crystal & space group & observed & method & remark & net magnetic moment μ [Bohr magnetons per atom] \\
\hline
AgLiB2S5 & C2221, #20 & - & r²SCAN & - & 0.00 \\
Ni3LuSrSi5 & Ima2, #46 & - & PBE & - & 0.00 \\
MnCs4PF3 & P4/nmm, #129 & - & r²SCAN & - & 0.00 \\
Eu2GeS4 & P21 & - & r2SCAN+rVV10 & - & 2.00 \\
BiCsP2S6 & Pc, #7 & - & r2SCAN+rVV10 & - & 0.00 \\
SiCl3 & C2/m & - & r2SCAN+D4 & - & 0.00 \\
InLa2Si2 & Pbam, #55 & - & r²SCAN & - & 0.00 \\
NaTaSe2 & P63/mmc & - & r2SCAN+rVV10 & - & 0.00 \\
Mg2Al2Te2S3 & Imm2 & - & r2SCAN+rVV10 & - & 0.00 \\
SnLi2N2 & P-3m1, #164 & - & r²SCAN & - & 0.00 \\
Lu6Sr2O11 & C2/m, #12 & - & r²SCAN & - & 0.00 \\
CuLi3O2 & Ibam, #72 & - & r²SCAN & - & 0.00 \\
Cr2SiO4 & I-42m, #121 & - & r2SCAN+U & - & 0.00 \\
FeTlAs & P4/mmm & - & r²SCAN & - & 0.00 \\
InTiRu2 & Fm-3m, #225 & - & r²SCAN & - & 0.00 \\
SnNi3Na3O8 & C2/m, #12 & - & r2SCAN+U & the magnetic order is undecided & 0.07 \\
CeRu2Ge2 & I4/mmm & saturation moment per atom = 0.38 μB (ThCr2Si2 type, spontaneous moment, approximate) & r²SCAN & - & 0.19 \\
KSbAsCl7 & Ima2, #46 & - & r2SCAN+rVV10 & - & 0.00 \\
KNaNi2O4 & Cm & - & r2SCAN+U & - & 0.00 \\
HfPb2F8 & Pnma, #62 & - & HSE06 & - & 0.00 \\
AlBe3Ni2 & P6/mmm, #191 & - & r²SCAN & - & 0.00 \\
Na5Ti2Cl12 & P-3 & - & r2SCAN+rVV10 & the magnetic order is undecided & 0.00 \\
Nb3Sc2Si4 & P21/c, #14 & - & r²SCAN & - & 0.00 \\
OsZr3C & P4/mmm, #123 & - & r²SCAN & - & 0.00 \\
SrAgSb & P63/mmc & - & PBE & - & 0.00 \\
Bi2Au2AgNa3 & C2/m, #12 & - & r2SCAN+rVV10 & - & 0.00 \\
CoSrSi2O6 & C2/c, #15 & - & PBEsol & - & 0.00 \\
Bi3CaCs2 & P63/mmc, #194 & - & PBE & - & 0.00 \\
NaTl-type LiZn & Fd-3m & - & PBE & - & 0.00 \\
AlRh4FeSc2B2 & P4/mbm, #127 & - & r²SCAN & - & 0.00 \\
GdU2SbO4 & P4/mmm & - & r²SCAN & - & 0.00 \\
Mn3Cs2F8 & P-3m1, #164 & - & r2SCAN+U & the magnetic order is undecided & 0.38 \\